{"formula": "Cp(ads) → cyclo[CCHCHCHCH](ads) + H(ads) on the Ru(0001) surface", "xc": "harmonic transition-state theory on RPBE//rev-vdW-DF2", "log10 of the forward rate constant in s⁻¹ (200 °C)": 4.3, "log10 of the forward rate constant in s⁻¹ (300 °C)": 5.9, "log10 of the forward rate constant in s⁻¹ (400 °C)": 7.0, "log10 of the backward rate constant in s⁻¹ (300 °C, per site at unit coverages)": 8.6}
{"formula": "POF3(ads) → PF3(ads) + O(ads) on the Mo(110) surface", "xc": "harmonic transition-state theory on RPBE//rev-vdW-DF2", "log10 of the forward rate constant in s⁻¹ (200 °C)": 12.5, "log10 of the forward rate constant in s⁻¹ (300 °C)": 12.5, "log10 of the forward rate constant in s⁻¹ (400 °C)": 12.5, "log10 of the backward rate constant in s⁻¹ (300 °C, per site at unit coverages)": -0.2, "log10 of the reaction probability per collision from the gas (300 °C)": 0.0}